crystal, system, theory, remark, quadrupole coupling C_Q of ¹⁷O [MHz]
low-density amorphous structure of InGaZnO4 at 5.53 grams per cubic centimetre, "O atom (bonded to 1 In, 1 Ga and 1 Zn; 3.94 Å from the defect) at an O vacancy (charge 0; the missing O was bonded to 3 In and 1 Ga; nearest metals In at 2.2 Å, Ga at 2.2 Å, In at 2.4 Å, In at 2.8 Å and In at 3.0 Å)", LAK on r2SCAN geometries, such values missed their lab check; a learned potential made the glass, 4.58